Calculated properties

DFT-HSE06 gives a dangling orbital on nitrogen back-bonded to one Al and two Ga atoms close to where Al2O3 meets the Al0.25Ga0.75N(0001) surface (1.1 Å into the Al0.25Ga0.75N from interface 2, the N face, (000-1), of Al0.25Ga0.75N against Al2O3, total charge +1, reaction: among the atoms of N-H + H on an anion, a step that breaks N-H and O-H and forms N-H and O-H) (remark: one path at one site in one model; a more direct path may be much lower; more than one step, with one saddle converged; not checked against measurements) a transition state (TS) energy with the zero set at the non-interacting neutral dangling bond, gas-phase H2 and Al0.25Ga0.75N valence-band-edge hole of -2.99 eV.